Computed values

Crystal, System, Method, Integral adsorption energy per adsorbate at 0.9 nm⁻² (negative if bound) [eV], Integral adsorption energy per adsorbate at 1.9 nm⁻² (negative if bound) [eV], Integral adsorption energy per adsorbate at 2.8 nm⁻² (negative if bound) [eV], Integral adsorption energy per adsorbate at 3.7 nm⁻² (negative if bound) [eV], Integral adsorption energy per adsorbate at 4.7 nm⁻² (negative if bound) [eV], Integral adsorption energy per adsorbate at 5.6 nm⁻² (negative if bound) [eV]
adsorbed PF3 on the (211) surface of rhodium, simulation cell of 1.07 nm² in the surface plane, RPBE//rev-vdW-DF2, -1.37, -1.35, -1.34, -1.22, -1.07, -0.81